Calculated properties

La4N2O (R-3m, no. 166) | MACE-MPA-0 (machine-learned potential) | elastic constant C11: 144.2 GPa | elastic constant C12: 54.37 GPa | elastic constant C13: 41.28 GPa | elastic constant C33: 114.7 GPa | elastic constant C44: -7.66 GPa
InBi3Se6 (P21/m, no. 11), S dopant on a Se site (S_Se) (site 2 of 6), 1 in 24 | PET-OMat-S (machine-learned potential) | substitution energy: 0.04 eV
Nb2TaSc3C6 (C2/m, no. 12) | DFT-r2SCAN | density of states within about 0.4 eV of the Fermi level: 0.145 states/eV per atom
BeZn3Te4 (P-43m) | PET-MAD-S 1.6 (machine-learned potential) | volume: 27.0 Å³ per atom
CrMo2TaN2 (P4mm, no. 99) | DFT-PBEsol | lattice constant a: 3.028 Å | lattice constant c: 7.568 Å
monoclinic gallium(III) sulfide (Cc, no. 9), Ta dopant on a Ga site (Ta_Ga) (site 2 of 2), 1 in 12 | DFT-HSE06 (remark: doubtful: it includes the strain energy of another functional's geometry) | substitution energy: 1.40 eV
RuTa2N3(10-10) slab (P-62m, no. 189), 17.7 Å film | HSE12 (remark: doubtful: it includes the strain energy of another functional's geometry) | surface energy: 3.37 J/m²
CdPd3 (P63/mmc, no. 194) | r2SCAN-L | volume: 16.3 Å³ per atom
HfSbTe (C2/m, no. 12) | DFT-HSE06 | density of states within about 0.4 eV of the Fermi level: 0.178 states/eV per atom
Mg3Cd3S4Te2 (Pm) | DD-PBE0 | theoretical widest gap near the Fermi level: 2.161 eV | theoretical gap between filled and empty levels: 2.161 eV
PtTiSe4, In dopant on a Ti site (In_Ti) in a sheet, 1 in 6 | vdW-DF3-opt1 | work function: 5.61 eV
Ni3Ga7 (Im-3m) | DFT-PBEsol | density of states within about 0.4 eV of the Fermi level: 0.260 states/eV per atom
LaPd4Ga (Cmmm), Pb substituting for Ga, 1 in 6 | optB88-vdW (remark: doubtful: it includes the strain energy of another functional's geometry) | substitution energy: 1.75 eV
FeGeO3 clinopyroxene (C2/c) | PBEsol+DMFT | largest lasting moment of a d shell in the paramagnet: 3.860 μB | largest instantaneous moment of a d shell: 3.879 μB
ordered Pb3CdSe0.5Te3.5 (Pm, no. 6), neutral Cd on the Pb site (Cd_Pb) (site 6 of 6), 32-atom cell | DD-RSH-CAM | theoretical widest gap near the Fermi level: 0.740 eV | theoretical gap between filled and empty levels: 0.740 eV
Ca2GeP2 (Cmc21) | PBEsol+D3 | theoretical gap between filled and empty levels: 0.097 eV
MoNb14Ta (P4/mmm, no. 123), neutral vacancy on the Nb sublattice (V_Nb) (site 4 of 5), 32-atom cell, from the pure elements | DFT-PBEsol | formation energy: 2.66 eV
AlSc4YN6 (Pm, no. 6), neutral vacancy on the N sublattice (V_N) (next to 6 Sc), 24-atom cell | DFT-r2SCAN | mean outward shift of the defect site's first shell of neighbours: 0.072 Å | largest shift of a host atom: 0.141 Å
NbSc3O (Pm-3m, no. 221) | r2SCAN-L | density of states within about 0.4 eV of the Fermi level: 1.086 states/eV per atom
RhTi2 (I4/mmm, no. 139), Ga dopant on a Rh site (Ga_Rh), 1 in 9 | TM (remark: doubtful: it includes the strain energy of another functional's geometry) | substitution energy: 1.03 eV
Fe2P-type Pd2Ge, Pb dopant on a Pd site (Pb_Pd) (11-fold site), 5.56% Pb | DFT-r2SCAN | lattice constant a: 6.756 Å | lattice constant c: 3.544 Å | mean distance from the doped site to its 11 nearest neighbours: 2.973 Å | change in volume per atom: 3.534 %
CrLiSe2 (R-3m, no. 166) | PBEsol+U+SOC | hole mass (harmonic mean over directions): 0.542 m_e | largest spin moment on one atom: 3.333 μB | largest orbital moment on one atom, in size: 0.004 μB
VCu2RbS4 (Ama2, no. 40), Tl dopant on a Rb site (Tl_Rb), 1 in 4 | mBEEF (remark: doubtful: it includes the strain energy of another functional's geometry) | substitution energy: 2.19 eV
NbWO5 (P4/nmm) | WC | density of states within about 0.4 eV of the Fermi level: 0.278 states/eV per atom